{"formula": "Cu3 Ir2", "sg": "P4/nmm", "case": "(001)-oriented surface, slab: large", "xc": "RPBE", "RPBE-calculated oxygen adsorption energy ΔE_O* [eV]": 0.71, "DFT-RPBE CO adsorption energy [eV]": -0.87, "relative adsorption energy Ead(O) − Ead(CO) at the RPBE level [eV]": 1.58}
{"formula": "Ni1 Pt1 W1", "sg": "C2/c", "xc": "RPBE", "RPBE-calculated oxygen adsorption energy ΔE_O* [eV]": -0.76}
{"formula": "C3 Pt2 Ti4", "sg": "P3̄m1", "case": "(0001)-oriented surface, slab: large", "xc": "RPBE", "RPBE-calculated oxygen adsorption energy ΔE_O* [eV]": 1.53}
{"formula": "As1 Ge1 Hf2 Ir1 Lu1", "sg": "Pmmn", "case": "(001)-oriented surface, slab: large", "xc": "RPBE", "RPBE-calculated oxygen adsorption energy ΔE_O* [eV]": 0.54, "DFT-RPBE H₂O adsorption energy [eV]": -0.45, "relative adsorption energy Ead(O) − Ead(H₂O) at the RPBE level [eV]": 0.99}
{"formula": "Hg1 Pd3", "sg": "P6₃/mmc", "case": "(0001)-oriented surface", "xc": "RPBE", "RPBE-calculated oxygen adsorption energy ΔE_O* [eV]": 1.64, "DFT-RPBE OH adsorption energy [eV]": 0.91, "relative adsorption energy Ead(O) − Ead(OH) at the RPBE level [eV]": 0.73}
{"formula": "FeB", "sg": "Pnma", "case": "(410) surface", "xc": "RPBE", "RPBE-calculated oxygen adsorption energy ΔE_O* [eV]": -0.33}
{"formula": "Co2 Fe1 Pt6", "sg": "P3̄1m", "case": "(0001)-oriented surface, slab: large", "xc": "RPBE", "RPBE-calculated oxygen adsorption energy ΔE_O* [eV]": 2.45}
{"formula": "Ti7Rh10Ga3", "sg": "Cm", "case": "(001) surface", "xc": "RPBE", "RPBE-calculated oxygen adsorption energy ΔE_O* [eV]": -0.61, "DFT-RPBE OH adsorption energy [eV]": -1.11, "relative adsorption energy Ead(O) − Ead(OH) at the RPBE level [eV]": 0.50}
{"formula": "WMoNi2P4", "sg": "Pmmn", "case": "slab: large", "xc": "RPBE", "remark": "−0.69 eV on another face", "RPBE-calculated oxygen adsorption energy ΔE_O* [eV]": -0.33}
{"formula": "Ga3 La1 Pd2", "sg": "P6/mmm", "case": "(101̄0)-oriented surface", "xc": "RPBE", "RPBE-calculated oxygen adsorption energy ΔE_O* [eV]": -1.78}
{"formula": "UPt3", "sg": "P63/mmc", "case": "(0001) surface", "xc": "RPBE", "RPBE-calculated oxygen adsorption energy ΔE_O* [eV]": -0.89, "DFT-RPBE CO adsorption energy [eV]": -0.72, "relative adsorption energy Ead(O) − Ead(CO) at the RPBE level [eV]": -0.17}
{"formula": "Ni1 Pd1", "sg": "R3̄m", "case": "(0001)-oriented surface, slab: large", "xc": "RPBE", "RPBE-calculated oxygen adsorption energy ΔE_O* [eV]": 1.95}